Relaxed structures from a DFT study of an N vacancy near the interface of pseudomorphic Al0.25Ga0.75N on GaN(0001)

They can include metastable forms and reference structures, such as a clean host or a free molecule. Learned potentials proposed many of the starting structures, and made any amorphous part.

A reaction's end (Al20Ga140H2N159, charge +1), relaxed in r2SCAN:
321
Lattice="12.7344 0 0 0 11.0283 0 0 0 25.7721" pbc="T T T"
N 3.187 1.836 0.657
N 6.365 1.841 0.711
N 9.542 1.837 0.657
N 12.732 1.838 0.717
N 1.59 4.596 0.717
N 4.781 4.597 0.706
N 7.953 4.596 0.707
N 11.142 4.594 0.717
N 3.189 7.358 0.704
N 6.367 7.353 0.667
N 9.545 7.355 0.707
N 12.731 7.357 0.656
N 1.593 10.103 0.704
N 4.774 10.11 0.711
N 7.958 10.108 0.711
N 11.136 10.102 0.703
Ga 1.605 0.915 1.31
Ga 4.771 0.921 1.332
Ga 7.957 0.92 1.331
Ga 11.122 0.913 1.308
Ga 3.195 3.666 1.311
Ga 6.367 3.676 1.342
Ga 9.54 3.666 1.315
Ga 12.733 3.676 1.334
Ga 4.781 6.437 1.329
Ga 7.951 6.436 1.332
Ga 11.144 6.446 1.315
Ga 1.588 6.452 1.307
Ga 3.186 9.191 1.34
Ga 6.365 9.184 1.333
Ga 9.545 9.189 1.341
Ga 12.732 9.187 1.325
N 1.606 0.908 3.27
N 4.77 0.923 3.293
N 7.953 0.919 3.291
N 11.115 0.904 3.264
N 0 3.676 3.324
N 3.202 3.669 3.271
N 6.368 3.675 3.299
N 9.536 3.667 3.277
N 4.777 6.435 3.291
N 7.956 6.432 3.294
N 11.141 6.449 3.277
N 1.593 6.463 3.264
N 3.186 9.194 3.297
N 6.364 9.188 3.293
N 9.543 9.187 3.298
N 12.731 9.192 3.288
Ga 12.724 1.78 3.838
Ga 1.638 4.631 3.837
Ga 3.182 1.839 3.925
Ga 6.363 1.837 3.928
Ga 9.54 1.834 3.922
Ga 4.784 4.598 3.923
Ga 7.953 4.596 3.929
Ga 11.101 4.618 3.858
Ga 3.191 7.361 3.922
Ga 6.367 7.354 3.931
Ga 9.544 7.354 3.928
Ga 12.733 7.359 3.921
Ga 1.593 10.103 3.92
Ga 4.777 10.113 3.927
Ga 7.953 10.109 3.927
Ga 11.133 10.101 3.921
N 12.71 1.789 5.804
N 1.625 4.639 5.803
N 3.167 1.847 5.889
N 6.361 1.839 5.887
N 9.545 1.837 5.881
N 4.78 4.6 5.886
N 7.967 4.591 5.889
N 11.125 4.603 5.854
N 9.558 7.343 5.888
N 3.186 7.358 5.885
N 6.37 7.353 5.888
N 12.733 7.353 5.88
N 1.587 10.107 5.884
N 4.772 10.115 5.887
N 7.958 10.107 5.886
N 11.137 10.105 5.883
Ga 0.011 3.67 6.024
Ga 1.579 0.907 6.515
Ga 4.768 0.924 6.523
Ga 7.95 0.915 6.522
Ga 11.124 0.911 6.51
Ga 3.193 3.694 6.514
Ga 6.372 3.676 6.526
Ga 9.549 3.665 6.533
Ga 1.592 6.449 6.508
Ga 4.779 6.439 6.523
Ga 7.961 6.431 6.524
Ga 11.149 6.435 6.532
Ga 3.184 9.195 6.522
Ga 6.365 9.192 6.523
Ga 9.546 9.182 6.523
Ga 12.728 9.19 6.52
H 1.301 2.935 7.394
H 0.759 3.242 7.852
N 1.547 0.936 8.493
N 4.756 0.931 8.479
N 7.954 0.915 8.477
N 11.135 0.922 8.472
N 3.158 3.705 8.492
N 6.375 3.679 8.483
N 9.594 3.675 8.482
N 1.586 6.434 8.471
N 4.775 6.438 8.479
N 7.964 6.428 8.478
N 11.165 6.387 8.482
N 3.173 9.201 8.48
N 6.362 9.193 8.478
N 9.553 9.173 8.481
N 12.729 9.187 8.477
Ga 3.167 1.847 9.127
Ga 6.361 1.837 9.12
Ga 9.538 1.84 9.121
Ga 11.265 4.517 9.134
Ga 4.786 4.605 9.127
Ga 7.984 4.595 9.122
Ga 9.563 7.322 9.121
Ga 3.194 7.364 9.122
Ga 6.374 7.354 9.118
Ga 12.725 7.352 9.123
Ga 1.579 10.108 9.129
Ga 4.774 10.117 9.12
Ga 7.958 10.103 9.12
Ga 11.136 10.094 9.123
Ga 12.68 1.789 9.219
Ga 1.627 4.667 9.222
N 3.179 1.84 11.074
N 6.365 1.834 11.072
N 9.549 1.835 11.07
N 12.729 1.828 11.131
N 1.599 4.603 11.131
N 4.775 4.596 11.077
N 7.967 4.593 11.072
N 11.148 4.591 11.096
N 3.183 7.349 11.073
N 9.556 7.343 11.072
N 0.001 7.353 11.071
N 6.369 7.35 11.067
N 1.587 10.111 11.079
N 4.777 10.111 11.072
N 7.957 10.107 11.072
N 11.143 10.111 11.074
Ga 1.605 0.911 11.742
Ga 4.775 0.918 11.719
Ga 7.956 0.916 11.718
Ga 11.118 0.908 11.746
Ga 3.201 3.667 11.742
Ga 6.373 3.675 11.706
Ga 9.552 3.672 11.722
Ga 12.727 3.679 11.746
Ga 4.78 6.435 11.721
Ga 7.96 6.431 11.717
Ga 11.145 6.431 11.723
Ga 1.59 6.458 11.747
Ga 3.186 9.191 11.709
Ga 6.367 9.187 11.716
Ga 9.548 9.183 11.706
Ga 12.731 9.189 11.725
N 6.368 3.675 13.649
N 9.55 9.188 13.649
N 1.625 0.934 13.688
N 4.743 0.937 13.674
N 7.989 0.935 13.673
N 11.107 0.933 13.69
N 3.187 3.638 13.688
N 9.551 3.638 13.678
N 0.003 3.674 13.676
N 7.929 6.449 13.672
N 11.175 6.45 13.678
N 1.562 6.455 13.69
N 4.806 6.451 13.675
N 3.183 9.189 13.651
N 6.366 9.153 13.671
N 12.733 9.154 13.678
Ga -0.001 1.833 14.308
Al 3.187 1.835 14.293
Ga 6.367 1.838 14.295
Al 9.546 1.838 14.29
Ga 1.595 4.596 14.309
Ga 4.781 4.596 14.301
Ga 7.959 4.594 14.296
Ga 11.14 4.595 14.304
Ga 3.188 7.355 14.303
Al 6.369 7.352 14.281
Ga 9.55 7.351 14.296
Al 12.732 7.353 14.292
Ga 1.593 10.104 14.303
Ga 4.776 10.108 14.296
Ga 7.959 10.107 14.294
Ga 11.139 10.103 14.303
N 3.184 1.837 16.18
N 9.549 1.837 16.178
N 6.367 1.873 16.247
N 7.928 4.576 16.248
N -0.001 7.352 16.18
N 6.368 7.351 16.171
N 9.55 7.387 16.248
N 4.744 10.091 16.247
N 7.99 10.09 16.246
N 0 1.871 16.256
N 1.562 4.577 16.256
N 4.808 4.577 16.251
N 11.172 4.577 16.254
N 3.185 7.388 16.253
N 1.622 10.089 16.253
N 11.111 10.089 16.253
Ga 1.598 0.921 16.86
Ga 4.771 0.921 16.857
Ga 7.964 0.921 16.856
Ga 11.134 0.921 16.859
Al -0.001 3.675 16.855
Ga 3.185 3.668 16.86
Al 6.368 3.675 16.851
Ga 9.549 3.668 16.858
Ga 1.586 6.437 16.86
Ga 4.784 6.437 16.857
Ga 7.952 6.436 16.854
Ga 11.147 6.436 16.859
Ga -0.001 9.182 16.86
Al 3.185 9.19 16.854
Ga 6.367 9.182 16.853
Al 9.549 9.188 16.852
N -0.001 3.676 18.744
N 6.367 3.675 18.74
N 3.184 9.19 18.742
N 9.549 9.189 18.741
N 1.625 0.938 18.813
N 4.742 0.937 18.81
N 7.991 0.937 18.809
N 11.108 0.937 18.812
N 3.184 3.638 18.812
N 9.55 3.637 18.812
N 1.559 6.452 18.812
N 4.809 6.452 18.81
N 7.925 6.451 18.808
N 11.175 6.452 18.812
N -0.001 9.152 18.813
N 6.367 9.151 18.807
Ga -0.001 1.844 19.416
Al 3.184 1.837 19.414
Ga 6.367 1.844 19.413
Al 9.55 1.837 19.414
Ga 1.586 4.591 19.416
Ga 4.782 4.591 19.414
Ga 7.952 4.591 19.414
Ga 11.147 4.591 19.415
Al -0.001 7.351 19.414
Ga 3.184 7.358 19.415
Al 6.367 7.352 19.412
Ga 9.55 7.358 19.414
Ga 1.598 10.105 19.415
Ga 4.77 10.105 19.413
Ga 7.963 10.105 19.413
Ga 11.135 10.105 19.415
N 3.183 1.838 21.303
N 9.55 1.838 21.302
N -0.001 7.351 21.302
N 6.367 7.353 21.299
N -0.001 1.876 21.373
N 6.367 1.876 21.369
N 1.558 4.575 21.373
N 4.808 4.576 21.371
N 7.925 4.576 21.37
N 11.175 4.575 21.372
N 3.183 7.39 21.371
N 9.55 7.39 21.37
N 1.624 10.09 21.371
N 4.743 10.09 21.369
N 7.99 10.09 21.369
N 11.108 10.09 21.371
Ga 1.597 0.923 21.971
Ga 4.77 0.922 21.97
Ga 7.963 0.922 21.97
Ga 11.135 0.922 21.971
Al -0.001 3.676 21.974
Ga 3.184 3.669 21.971
Al 6.367 3.675 21.971
Ga 9.549 3.669 21.971
Ga 1.585 6.436 21.971
Ga 4.783 6.437 21.97
Ga 7.951 6.437 21.971
Ga 11.147 6.436 21.971
Ga -0.001 9.183 21.968
Al 3.184 9.191 21.971
Ga 6.366 9.182 21.972
Al 9.548 9.19 21.971
N 1.625 0.939 23.93
N 4.741 0.938 23.927
N 7.99 0.938 23.927
N 11.106 0.939 23.931
N 3.183 3.637 23.93
N 9.549 3.637 23.93
N -0.001 3.676 23.87
N 6.367 3.675 23.864
N 1.557 6.453 23.931
N 4.811 6.454 23.927
N 7.922 6.453 23.928
N 11.175 6.453 23.93
N 6.366 9.15 23.93
N 3.184 9.191 23.864
N 9.547 9.19 23.864
N 12.733 9.15 23.924
Al 3.185 1.837 24.53
Ga 6.366 1.842 24.527
Al 9.546 1.837 24.53
Ga 12.733 1.841 24.526
Ga 1.588 4.593 24.526
Ga 4.781 4.595 24.523
Ga 7.952 4.594 24.524
Ga 11.144 4.593 24.526
Ga 3.187 7.358 24.521
Al 6.367 7.353 24.537
Ga 9.546 7.357 24.524
Al 12.732 7.354 24.529
Ga 1.595 10.104 24.521
Ga 4.772 10.108 24.527
Ga 7.96 10.107 24.527
Ga 11.136 10.103 24.52

A reaction's end (Al20Ga140H2N159, charge +1), relaxed in r2SCAN:
321
Lattice="12.7344 0 0 0 11.0283 0 0 0 25.7721" pbc="T T T"
N 0.005 1.844 0.715
N 3.19 1.837 0.662
N 6.374 1.843 0.711
N 9.557 1.841 0.671
N 1.599 4.6 0.713
N 4.79 4.6 0.704
N 7.967 4.598 0.713
N 11.151 4.598 0.715
N 0.002 7.36 0.663
N 3.195 7.364 0.705
N 6.376 7.357 0.665
N 9.557 7.358 0.714
N 1.598 10.113 0.712
N 4.781 10.113 0.711
N 7.967 10.112 0.714
N 11.146 10.113 0.716
Ga 1.603 0.926 1.33
Ga 4.778 0.925 1.33
Ga 7.969 0.924 1.333
Ga 11.142 0.926 1.333
Ga 0.008 3.681 1.338
Ga 3.201 3.671 1.312
Ga 6.377 3.679 1.339
Ga 9.558 3.673 1.332
Ga 4.789 6.442 1.325
Ga 7.961 6.44 1.332
Ga 11.154 6.441 1.33
Ga 1.595 6.452 1.312
Ga 0.005 9.191 1.332
Ga 3.19 9.199 1.341
Ga 6.373 9.188 1.331
Ga 9.556 9.193 1.346
N 1.599 0.928 3.295
N 4.782 0.927 3.29
N 7.969 0.923 3.294
N 11.149 0.927 3.3
N 0.019 3.687 3.304
N 3.215 3.672 3.266
N 6.384 3.68 3.295
N 9.564 3.677 3.297
N 4.789 6.443 3.284
N 7.968 6.439 3.293
N 11.154 6.438 3.295
N 1.603 6.464 3.268
N 0.007 9.196 3.295
N 3.191 9.207 3.297
N 6.375 9.194 3.291
N 9.559 9.192 3.304
Ga 1.64 4.624 3.85
Ga 0.008 1.842 3.913
Ga 3.193 1.844 3.921
Ga 6.375 1.842 3.922
Ga 9.555 1.84 3.93
Ga 4.796 4.604 3.91
Ga 7.971 4.601 3.922
Ga 11.151 4.602 3.911
Ga 0.009 7.36 3.922
Ga 3.201 7.369 3.912
Ga 6.378 7.359 3.925
Ga 9.56 7.354 3.928
Ga 1.597 10.118 3.927
Ga 4.787 10.119 3.922
Ga 7.965 10.112 3.925
Ga 11.149 10.113 3.926
N 1.681 4.65 5.788
N 3.183 1.846 5.884
N 6.372 1.841 5.883
N 9.553 1.838 5.891
N 0.004 1.869 5.908
N 4.806 4.609 5.87
N 7.98 4.598 5.881
N 11.172 4.588 5.903
N 9.569 7.344 5.893
N 0.007 7.355 5.886
N 3.208 7.38 5.872
N 6.383 7.358 5.883
N 1.59 10.128 5.894
N 4.785 10.122 5.882
N 7.967 10.108 5.885
N 11.149 10.116 5.886
Ga 0.099 3.737 6.337
Ga 1.591 0.936 6.526
Ga 4.78 0.927 6.517
Ga 7.957 0.915 6.52
Ga 11.138 0.921 6.522
Ga 3.222 3.688 6.485
Ga 6.384 3.679 6.511
Ga 9.557 3.67 6.519
Ga 4.79 6.445 6.509
Ga 7.968 6.433 6.519
Ga 11.158 6.427 6.526
Ga 1.622 6.466 6.486
Ga 0.002 9.195 6.521
Ga 3.193 9.212 6.513
Ga 6.372 9.195 6.517
Ga 9.555 9.186 6.516
H 0.588 4.048 7.964
N 3.224 3.676 8.448
N 1.62 6.486 8.45
N 4.752 0.925 8.474
N 7.934 0.9 8.476
N 11.084 0.856 8.476
N 1.534 0.967 8.492
N 6.355 3.666 8.47
N 9.484 3.65 8.474
N 4.777 6.442 8.469
N 7.954 6.42 8.477
N 11.163 6.36 8.493
N 3.176 9.223 8.473
N 6.356 9.189 8.474
N 9.536 9.15 8.476
N 12.723 9.177 8.48
H 12.028 3.256 9.047
Ga 3.168 1.846 9.118
Ga 6.349 1.83 9.116
Ga 9.512 1.812 9.125
Ga 4.795 4.606 9.112
Ga 7.914 4.59 9.123
Ga 1.729 4.683 9.066
Ga 0.004 7.338 9.12
Ga 9.542 7.324 9.123
Ga 3.208 7.391 9.112
Ga 6.368 7.356 9.113
Ga 1.576 10.111 9.12
Ga 4.775 10.121 9.118
Ga 7.947 10.093 9.118
Ga 11.114 10.056 9.125
Ga 12.633 1.683 9.225
Ga 10.969 4.582 9.223
N 1.555 4.576 10.998
N 3.168 1.831 11.064
N 6.353 1.83 11.069
N 9.537 1.828 11.074
N 12.718 1.794 11.135
N 4.755 4.593 11.064
N 7.941 4.587 11.076
N 11.1 4.599 11.133
N 3.174 7.343 11.063
N 6.359 7.346 11.064
N 9.541 7.337 11.073
N 12.722 7.343 11.066
N 1.58 10.103 11.07
N 4.768 10.106 11.071
N 7.947 10.101 11.071
N 11.13 10.094 11.078
Ga 1.598 0.9 11.741
Ga 4.764 0.914 11.716
Ga 7.941 0.908 11.72
Ga 3.166 3.665 11.701
Ga 6.346 3.667 11.709
Ga 12.709 3.659 11.703
Ga 1.577 6.427 11.702
Ga 4.769 6.43 11.714
Ga 7.944 6.426 11.721
Ga 11.131 6.445 11.743
Ga 3.176 9.183 11.705
Ga 6.356 9.182 11.716
Ga 9.533 9.177 11.711
Ga 12.726 9.181 11.721
Ga 11.104 0.891 11.753
Ga 9.509 3.654 11.752
N 6.353 3.67 13.649
N 12.726 3.67 13.641
N 3.174 9.183 13.646
N 1.617 0.928 13.685
N 4.733 0.933 13.67
N 7.978 0.93 13.674
N 11.095 0.926 13.693
N 3.166 3.638 13.655
N 9.534 3.63 13.692
N 1.552 6.438 13.655
N 4.798 6.446 13.667
N 7.919 6.444 13.674
N 11.165 6.449 13.686
N 6.357 9.149 13.671
N 12.727 9.147 13.673
N 9.54 9.182 13.652
Al 3.176 1.835 14.282
Ga 6.356 1.832 14.296
Al 9.534 1.828 14.297
Ga 12.725 1.831 14.297
Ga 1.581 4.589 14.295
Ga 4.762 4.591 14.29
Ga 7.942 4.591 14.304
Ga 11.133 4.589 14.298
Ga 3.175 7.345 14.289
Al 6.358 7.348 14.281
Ga 9.538 7.347 14.304
Al 12.73 7.346 14.283
Ga 1.585 10.1 14.301
Ga 4.766 10.104 14.293
Ga 7.949 10.102 14.297
Ga 11.133 10.095 14.305
N 3.178 1.838 16.17
N 9.543 1.832 16.182
N 6.36 1.87 16.247
N 12.728 1.871 16.246
N 1.554 4.573 16.243
N 4.798 4.573 16.241
N 11.168 4.572 16.247
N 6.361 7.348 16.17
N 12.732 7.347 16.171
N 3.176 7.383 16.241
N 1.617 10.087 16.249
N 4.738 10.088 16.244
N 7.984 10.087 16.248
N 7.919 4.574 16.251
N 9.544 7.384 16.251
N 11.106 10.084 16.252
Al 3.179 9.186 16.849
Ga 1.593 0.92 16.854
Ga 4.763 0.919 16.855
Ga 7.957 0.918 16.86
Ga 11.131 0.918 16.858
Ga 3.177 3.666 16.856
Al 6.359 3.672 16.851
Ga 9.544 3.665 16.858
Al 12.728 3.672 16.852
Ga 1.581 6.433 16.856
Ga 4.775 6.433 16.852
Ga 7.945 6.434 16.858
Ga 11.145 6.433 16.856
Ga 6.36 9.179 16.855
Al 9.544 9.186 16.855
Ga 12.73 9.178 16.859
N 6.363 3.674 18.739
N 12.731 3.674 18.74
N 3.181 9.188 18.737
N 9.547 9.189 18.742
N 1.622 0.937 18.807
N 4.739 0.936 18.807
N 7.988 0.936 18.811
N 11.107 0.936 18.81
N 3.18 3.637 18.808
N 9.548 3.637 18.81
N 1.556 6.45 18.808
N 4.805 6.45 18.806
N 7.923 6.451 18.809
N 11.173 6.45 18.808
N 12.732 9.15 18.81
N 6.364 9.15 18.807
Al 3.181 1.837 19.413
Ga 6.364 1.843 19.415
Al 9.548 1.836 19.414
Ga 12.732 1.843 19.416
Ga 1.583 4.59 19.416
Ga 4.778 4.591 19.414
Ga 7.95 4.59 19.415
Ga 11.146 4.59 19.416
Ga 3.181 7.357 19.414
Al 6.364 7.351 19.412
Ga 9.548 7.357 19.415
Al 12.732 7.35 19.414
Ga 1.596 10.104 19.414
Ga 4.767 10.104 19.413
Ga 7.961 10.104 19.416
Ga 11.134 10.104 19.416
N 3.184 1.838 21.3
N 9.551 1.838 21.302
N 0 7.352 21.302
N 6.368 7.353 21.3
N 0 1.876 21.371
N 6.367 1.876 21.37
N 1.559 4.576 21.371
N 4.809 4.577 21.37
N 7.927 4.576 21.37
N 11.176 4.576 21.372
N 3.184 7.391 21.37
N 9.551 7.39 21.371
N 1.625 10.091 21.369
N 4.743 10.091 21.369
N 7.992 10.09 21.372
N 11.11 10.091 21.372
Ga 1.598 0.923 21.973
Ga 4.77 0.923 21.972
Ga 7.966 0.923 21.974
Ga 11.136 0.923 21.975
Al 0 3.676 21.975
Ga 3.184 3.669 21.973
Al 6.368 3.676 21.973
Ga 9.551 3.669 21.974
Ga 1.586 6.438 21.973
Ga 4.783 6.438 21.971
Ga 7.953 6.437 21.973
Ga 11.149 6.437 21.974
Ga 0 9.184 21.973
Al 3.184 9.192 21.972
Ga 6.367 9.183 21.973
Al 9.551 9.191 21.975
N 1.628 0.941 23.93
N 4.745 0.941 23.928
N 7.998 0.941 23.931
N 11.111 0.941 23.933
N 3.188 3.638 23.93
N 9.555 3.638 23.932
N 0.003 3.678 23.869
N 6.373 3.678 23.866
N 1.56 6.457 23.931
N 4.815 6.457 23.927
N 7.928 6.455 23.93
N 11.18 6.455 23.931
N 0.002 9.154 23.93
N 3.186 9.195 23.865
N 6.37 9.153 23.93
N 9.554 9.192 23.869
Ga 0.003 1.844 24.529
Al 3.187 1.838 24.534
Ga 6.371 1.844 24.528
Al 9.554 1.84 24.54
Ga 1.592 4.596 24.527
Ga 4.786 4.597 24.523
Ga 7.96 4.596 24.529
Ga 11.149 4.596 24.529
Al 0.002 7.356 24.535
Ga 3.19 7.361 24.523
Al 6.372 7.355 24.537
Ga 9.554 7.359 24.529
Ga 1.598 10.11 24.528
Ga 4.776 10.11 24.528
Ga 7.966 10.109 24.53
Ga 11.141 10.11 24.531

A reaction's end (Al20Ga140H2N159, charge +1), relaxed in HSE06:
321
Lattice="12.7344 0 0 0 11.0283 0 0 0 25.7721" pbc="T T T"
N 0.002 1.84 0.718
N 3.192 1.838 0.658
N 6.369 1.843 0.711
N 9.547 1.837 0.659
N 1.591 4.595 0.717
N 4.781 4.598 0.707
N 7.953 4.598 0.706
N 11.144 4.596 0.718
N 0.003 7.358 0.658
N 3.189 7.356 0.707
N 6.367 7.354 0.668
N 9.545 7.359 0.704
N 1.597 10.103 0.703
N 4.776 10.109 0.711
N 7.96 10.111 0.711
N 11.14 10.104 0.705
Ga 1.611 0.914 1.306
Ga 4.776 0.921 1.329
Ga 7.962 0.922 1.33
Ga 11.129 0.916 1.309
Ga 0.001 3.678 1.335
Ga 3.194 3.668 1.313
Ga 6.367 3.677 1.341
Ga 9.539 3.668 1.31
Ga 1.59 6.447 1.313
Ga 4.782 6.437 1.33
Ga 7.952 6.438 1.328
Ga 11.145 6.452 1.306
Ga 0.002 9.189 1.324
Ga 3.188 9.19 1.341
Ga 6.368 9.186 1.331
Ga 9.548 9.193 1.34
N 1.618 0.905 3.264
N 4.78 0.92 3.291
N 7.963 0.924 3.293
N 11.128 0.909 3.271
N -0.001 3.677 3.328
N 3.198 3.669 3.277
N 6.366 3.676 3.3
N 9.532 3.671 3.271
N 4.778 6.433 3.293
N 7.956 6.436 3.291
N 1.593 6.451 3.276
N 11.141 6.464 3.264
N 0.003 9.193 3.288
N 3.19 9.189 3.298
N 6.369 9.19 3.293
N 9.547 9.195 3.298
Ga 0.009 1.781 3.839
Ga 11.095 4.633 3.838
Ga 3.193 1.835 3.921
Ga 6.37 1.839 3.927
Ga 9.552 1.84 3.924
Ga 1.634 4.62 3.856
Ga 4.781 4.597 3.928
Ga 7.95 4.6 3.922
Ga 0.001 7.36 3.92
Ga 3.19 7.356 3.927
Ga 6.366 7.355 3.93
Ga 9.543 7.362 3.922
Ga 1.6 10.102 3.921
Ga 4.781 10.111 3.926
Ga 7.957 10.114 3.926
Ga 11.141 10.103 3.919
N 0.023 1.793 5.808
N 11.111 4.638 5.806
N 3.189 1.838 5.882
N 6.373 1.84 5.888
N 9.567 1.849 5.891
N 1.61 4.605 5.853
N 4.767 4.593 5.889
N 7.953 4.601 5.886
N 3.177 7.345 5.888
N 0.001 7.353 5.881
N 6.364 7.355 5.888
N 9.549 7.358 5.886
N 1.597 10.107 5.884
N 4.776 10.109 5.887
N 7.962 10.116 5.888
N 11.147 10.108 5.884
Ga 12.725 3.673 6.022
Ga 1.609 0.913 6.51
Ga 4.783 0.917 6.522
Ga 7.965 0.925 6.523
Ga 11.155 0.906 6.513
Ga 3.185 3.667 6.531
Ga 6.361 3.677 6.526
Ga 9.539 3.696 6.512
Ga 1.585 6.437 6.531
Ga 4.773 6.432 6.524
Ga 7.954 6.441 6.523
Ga 11.142 6.45 6.509
Ga 0.006 9.191 6.521
Ga 3.188 9.185 6.523
Ga 6.369 9.194 6.523
Ga 9.549 9.196 6.521
H 11.398 2.915 7.398
H 11.951 3.226 7.833
N 1.598 0.924 8.473
N 4.779 0.918 8.478
N 7.977 0.932 8.48
N 11.185 0.935 8.493
N 3.14 3.676 8.483
N 6.359 3.679 8.484
N 9.575 3.706 8.493
N 1.569 6.39 8.483
N 4.77 6.43 8.479
N 7.958 6.439 8.48
N 11.148 6.434 8.473
N 0.004 9.188 8.478
N 3.18 9.176 8.482
N 6.371 9.194 8.479
N 9.559 9.201 8.481
Ga 3.195 1.841 9.122
Ga 6.372 1.838 9.12
Ga 9.566 1.848 9.128
Ga 1.477 4.524 9.135
Ga 4.749 4.597 9.122
Ga 7.947 4.606 9.128
Ga 3.171 7.325 9.121
Ga 0.008 7.352 9.124
Ga 6.36 7.355 9.118
Ga 9.54 7.365 9.123
Ga 1.598 10.095 9.123
Ga 4.776 10.105 9.12
Ga 7.959 10.118 9.12
Ga 11.153 10.107 9.13
Ga 0.05 1.781 9.221
Ga 11.102 4.669 9.223
N 0.004 1.828 11.132
N 3.184 1.836 11.072
N 6.368 1.836 11.074
N 9.555 1.841 11.075
N 1.586 4.592 11.097
N 4.766 4.594 11.074
N 7.958 4.597 11.079
N 11.134 4.604 11.131
N 3.177 7.345 11.074
N 6.364 7.351 11.069
N 9.551 7.35 11.075
N 12.732 7.354 11.073
N 1.59 10.112 11.075
N 4.776 10.109 11.073
N 7.957 10.113 11.074
N 11.146 10.112 11.081
Ga 1.615 0.909 11.748
Ga 4.777 0.918 11.719
Ga 7.958 0.92 11.72
Ga 11.128 0.912 11.744
Ga 0.005 3.68 11.743
Ga 3.181 3.672 11.724
Ga 6.36 3.676 11.707
Ga 9.532 3.668 11.744
Ga 1.588 6.433 11.725
Ga 4.774 6.433 11.718
Ga 7.953 6.437 11.722
Ga 11.143 6.459 11.749
Ga 0.002 9.19 11.726
Ga 3.186 9.185 11.706
Ga 6.366 9.188 11.717
Ga 9.547 9.193 11.71
N 1.625 0.934 13.692
N 4.745 0.936 13.675
N 7.989 0.937 13.676
N 11.109 0.935 13.691
N 3.182 3.64 13.68
N 9.546 3.641 13.69
N 6.364 3.676 13.651
N 12.73 3.675 13.675
N 4.804 6.45 13.674
N 1.559 6.451 13.681
N 7.928 6.451 13.677
N 11.171 6.456 13.693
N 0 9.156 13.68
N 3.183 9.189 13.651
N 6.367 9.156 13.674
N 9.55 9.191 13.653
Ga 0 1.837 14.31
Al 3.188 1.839 14.291
Ga 6.366 1.84 14.297
Al 9.546 1.837 14.294
Ga 1.592 4.595 14.306
Ga 4.775 4.595 14.298
Ga 7.95 4.596 14.303
Ga 11.139 4.596 14.31
Al 0.002 7.354 14.293
Ga 3.183 7.353 14.298
Al 6.365 7.353 14.282
Ga 9.545 7.357 14.306
Ga 1.596 10.104 14.306
Ga 4.773 10.108 14.296
Ga 7.958 10.109 14.297
Ga 11.139 10.104 14.305
N 3.184 1.839 16.18
N 9.55 1.838 16.182
N 6.367 1.873 16.25
N 0 7.353 16.182
N 6.366 7.353 16.174
N 4.744 10.092 16.249
N 7.988 10.092 16.25
N 0 1.872 16.258
N 1.562 4.578 16.256
N 4.805 4.578 16.25
N 7.926 4.579 16.253
N 11.17 4.579 16.258
N 3.183 7.387 16.25
N 9.549 7.388 16.255
N 1.622 10.091 16.255
N 11.111 10.091 16.255
Ga 1.6 0.923 16.86
Ga 4.769 0.923 16.857
Ga 7.964 0.923 16.858
Ga 11.134 0.923 16.861
Al -0.001 3.676 16.856
Ga 3.184 3.668 16.859
Al 6.365 3.676 16.853
Ga 9.548 3.668 16.861
Ga 1.585 6.438 16.86
Ga 4.782 6.438 16.855
Ga 7.949 6.438 16.858
Ga 11.148 6.439 16.861
Ga 0 9.182 16.862
Al 3.184 9.19 16.853
Ga 6.366 9.182 16.854
Al 9.549 9.191 16.855
N -0.001 3.677 18.746
N 6.366 3.676 18.742
N 3.184 9.19 18.743
N 9.55 9.191 18.744
N 1.624 0.938 18.814
N 4.743 0.938 18.811
N 7.99 0.938 18.812
N 11.11 0.938 18.814
N 3.183 3.639 18.813
N 9.55 3.639 18.814
N 1.559 6.452 18.813
N 4.808 6.452 18.81
N 7.926 6.452 18.812
N 11.174 6.453 18.814
N 0 9.153 18.815
N 6.367 9.153 18.809
Ga 0 1.846 19.416
Al 3.184 1.839 19.414
Ga 6.367 1.846 19.414
Al 9.55 1.839 19.415
Ga 1.585 4.591 19.416
Ga 4.782 4.592 19.414
Ga 7.951 4.592 19.415
Ga 11.149 4.592 19.416
Al 0 7.352 19.415
Ga 3.184 7.36 19.415
Al 6.366 7.353 19.412
Ga 9.55 7.361 19.415
Ga 1.599 10.106 19.415
Ga 4.769 10.105 19.413
Ga 7.964 10.106 19.414
Ga 11.135 10.106 19.416
N 3.184 1.839 21.304
N 9.551 1.839 21.304
N 0 7.352 21.304
N 6.367 7.354 21.301
N 0 1.876 21.374
N 6.367 1.876 21.37
N 1.559 4.577 21.374
N 4.808 4.578 21.372
N 7.926 4.577 21.372
N 11.175 4.577 21.374
N 3.184 7.39 21.372
N 9.55 7.39 21.372
N 1.625 10.092 21.372
N 4.744 10.091 21.37
N 7.99 10.091 21.371
N 11.11 10.092 21.372
Ga 1.6 0.924 21.971
Ga 4.769 0.923 21.97
Ga 7.965 0.923 21.97
Ga 11.135 0.924 21.971
Al 0 3.677 21.974
Ga 3.184 3.669 21.971
Al 6.367 3.676 21.972
Ga 9.55 3.669 21.971
Ga 1.586 6.438 21.971
Ga 4.784 6.439 21.97
Ga 7.95 6.439 21.97
Ga 11.149 6.438 21.971
Ga 0 9.183 21.968
Al 3.185 9.191 21.971
Ga 6.367 9.182 21.972
Al 9.549 9.192 21.971
N 1.627 0.94 23.931
N 4.744 0.939 23.928
N 7.992 0.939 23.928
N 11.109 0.94 23.931
N 3.184 3.639 23.931
N 9.55 3.639 23.931
N 0 3.677 23.871
N 6.367 3.676 23.866
N 1.56 6.453 23.931
N 4.811 6.454 23.928
N 7.923 6.455 23.927
N 11.176 6.454 23.931
N 0 9.152 23.925
N 3.186 9.191 23.865
N 6.368 9.152 23.93
N 9.549 9.193 23.865
Ga 0.001 1.843 24.525
Al 3.188 1.838 24.53
Ga 6.368 1.844 24.526
Al 9.548 1.838 24.53
Ga 1.589 4.594 24.526
Ga 4.782 4.595 24.523
Ga 7.952 4.596 24.522
Ga 11.146 4.594 24.526
Al 0.001 7.355 24.529
Ga 3.188 7.359 24.523
Al 6.367 7.354 24.537
Ga 9.547 7.36 24.521
Ga 1.598 10.104 24.52
Ga 4.773 10.108 24.526
Ga 7.962 10.109 24.526
Ga 11.138 10.105 24.521
